## Si(111) terminated with one H per outermost Si atom, etch step (*Si)2SiCl2 → the surface without it + SiCl2(g) (SiCl2 leaving; once the site has reacted with 1 HCl), 1.15 nm^2 surface supercell
r2SCAN+rVV10 results
remark: this method missed its lab check on barriers; the saddle may be that of another motion
barrier height: 2.84 eV
reverse barrier height referenced to the adsorbed products: 0.16 eV
largest cumulative energy rise from any state to a later one on the reaction and desorption pathway: 3.17 eV

## amorphous SiO2 with 4.1 F per nm², reaction SiMe3(NMe2) → SiMe3* + NMe2* (opening one of the surface's Si-O bonds; SiMe3(NMe2) = (dimethylamino)trimethylsilane), 1.45 nm² cell
HSE06-D3(BJ)//r2SCAN+rVV10 results
remark: r2SCAN+rVV10 missed its lab check on barriers; an unconfirmed saddle; one patch of a glass that a learned potential made; the slab has a lower form
energy barrier with respect to the adsorbed state: 1.14 eV
E<sub>TS</sub> relative to the separated reactants: 0.38 eV

## Si<sub>0.5</sub>Ge<sub>0.5</sub>(100) 2×1 with a single Cl bonded to each dimer atom, etch step (*Ge)(*Si)SiCl2 + Cl(g) → (*Si)SiCl3 + *Ge• (Cl• breaking the Si-Ge back bond, from the Si side; once the site has reacted with 1 Cl2), 1.22 nm^2 surface supercell
RPBE//r2SCAN+rVV10 results
remark: r2SCAN+rVV10 missed its lab check on barriers; includes the strain of a crowded layer; its electronic state is in doubt; one random arrangement of the alloy; semilocal DFT tends to lower or remove radicals' barriers; the saddle covers only a later part of the step
activation energy from the initial state: 0.00 eV
effective barrier, defined as the largest rise from any state to a later state: 0.00 eV

## clean amorphous HfO<sub>2</sub> surface, etch step NF3(g) → 2 F (each on 1 Hf) + NF (on 1 O) (NF3 breaking its N-F bond), 1.19 nm^2 surface supercell
rev-vdW-DF2//r2SCAN+rVV10 results
remark: not checked against measurements; one patch of a glass that a learned potential made
reaction barrier with respect to the adsorbed reactant: 0.00 eV
transition state energy with respect to the separated reactants: -0.42 eV
backward reaction barrier: 4.27 eV
effective barrier, defined as the largest rise from any state to a later state: 0.00 eV